At the DFT-r2SCAN level, an In atom (bonded to 5 O; 3.75 Å from the defect) at an O vacancy (charge 0; the missing O was bonded to 2 In and 1 Ga; nearest metals Ga at 1.7 Å, In at 1.9 Å, In at 2.7 Å, In at 3.5 Å and In at 3.6 Å) in amorphous InGaZnO4 (remark: not checked against measurements; a learned potential made the glass; with the core hole its sign may differ) shows an initial-state ΔBE(In 1s) vs. the In mean in the defect-free film of 0.10 eV and an initial-state In 1s core-level binding energy shift relative to the same atom in the defect-free structure of -0.10 eV.